formula & space group & theory & remark & result \\
\hline
Y3Ir2Zn & P4/mmm & DFT-r2SCAN & - & states at the Fermi level per eV per atom of its element (Y 4d) 0.42; states at the Fermi level per eV per atom of its element (Ir 5d) 0.57; states at the Fermi level per eV per atom of its element (Zn 3d) 0.010 \\
K4CoO4 & P42/nmc & r2SCAN+U shifted to the HSE06 gap & - & refractive index at 589 nm (across c) 1.86; refractive index at 589 nm (along c) 1.88 \\
LaWB4 & Pbam & DFT-r2SCAN & - & nearest neighbours (B–B) 1.75 Å; nearest neighbours (W–B) 2.41 Å; nearest neighbours (La–B) 2.79 Å \\
NiAs-type ZrTe & - & DFT-r2SCAN & - & energy of formation -0.96 eV per atom \\
CmNiPb & Pnma & DFT-r2SCAN & - & formation energy with spin-orbit coupling -0.385 eV/atom; states at Fermi level with spin-orbit coupling 0.61 per eV per atom \\
Ni2RhIr2 & C2/m & DFT-r2SCAN & - & nearest neighbours (Ir–Ir) 2.56 Å; nearest neighbours (Ni–Ir) 2.58 Å; nearest neighbours (Ni–Rh) 2.61 Å \\
Ca2TiIr4Ge3 & P-4m2 & DFT-r2SCAN & - & shear modulus 55.2 GPa; Young's modulus 147 GPa; Poisson ratio 0.33; density 10.2 g/cm³; hydrostatic bulk modulus 146 GPa; universal anisotropy index 0.25 \\
C14H10O5 & C2/c & r2SCAN+rVV10 shifted to the HSE06 gap & - & refractive index at 589 nm (at 47° from a) 1.63; refractive index at 589 nm (along b) 1.89; refractive index at 589 nm (at 33° from c) 2.02 \\
K3HgPb4 & Pmmn & DFT-r2SCAN & - & electrons per atom (filled shells, Pb 6p) 2.8; band centre from the Fermi level (filled shells, Pb 6p) -2.25 eV \\
Zr3Ni2PtZn3 & P-62m & DFT-r2SCAN & - & energy of formation -0.58 eV per atom \\
NbVW14 & Cmmm & DFT-r2SCAN & - & quadrupole coupling size (V) 1.29 MHz; highest NQR line (V) 0.268 MHz \\
La2Pt6GaB & I4mm & DFT-r2SCAN & - & nearest neighbours (Pt–B) 2.14 Å; nearest neighbours (Pt–Ga) 2.35 Å; nearest neighbours (La–Pt) 2.99 Å \\
Mg9ZnGa2 & P4/mmm & DFT-r2SCAN & metallic, and in good metals electrons carry most of the heat & bulk over shear modulus 1.88; longitudinal sound speed 5.23 km/s; transverse sound speed 2.92 km/s; mean sound speed 3.25 km/s; Debye temperature 357 K; minimum lattice thermal conductivity 0.84 W/(m K) \\
KPuSe4 & P4/nbm & r2SCAN+rVV10 & - & net moment 0.00 μB per atom \\
Bi4Ti3O12 & Aea2 & r2SCAN shifted to the HSE06 gap with spin–orbit coupling & - & onset of direct absorption at 1 per μm 3.97 eV; computed onset above band gap 0.32 eV; onset of direct absorption at 10 per μm 4.27 eV; direct absorption at 589 nm 0.00 per μm; efficiency of an ideal solar cell 0.5 μm thick by direct absorption 0.1 % \\
V5Mn & Cmmm & DFT-r2SCAN & - & net moment 0.00 μB per atom \\
LaCeAsO2 & I4mm & DFT-r2SCAN & - & electrons per atom (filled shells, O 2p) 4.6; band centre from the valence band top (filled shells, O 2p) -4.35 eV \\
Ti4MnAl3 & P4/mmm & DFT-r2SCAN & - & mean field temperature 65 K; magnon bandwidth 149 meV \\
K2CrNp2S6 & C2/m & r2SCAN+rVV10 & - & electron mass (along a) 1.8 m_e; electron mass (along b) 3.4 m_e \\
CuHfNS & R-3m & r2SCAN shifted to the HSE06 gap & - & computed onset above band gap 1.62 eV; onset of direct absorption at 10 per μm 3.59 eV; direct absorption at 589 nm 0.00 per μm; efficiency of an ideal solar cell 0.5 μm thick by direct absorption 1.4 % \\
Sc5Sn3 & P63/mcm & DFT-r2SCAN & - & states at Fermi level with spin-orbit coupling 0.62 per eV per atom \\
SrPd2As2 & I4/mmm & DFT-r2SCAN & - & states at the Fermi level 0.37 per eV per atom \\
LuRu3B2 & P6/mmm & DFT-r2SCAN & - & quadrupole coupling size (Ru) 76.0 MHz; highest NQR line (Ru) 21.0 MHz; field gradient Vzz (B) -0.21 ×10²¹ V/m²; field gradient's asymmetry (B) 0.00; quadrupole coupling size (B) 0.203 MHz; highest NQR line (B) 0.102 MHz \\
half-Heusler ZrNiSb & - & DFT-r2SCAN & - & states at Fermi level with spin-orbit coupling 0.56 per eV per atom \\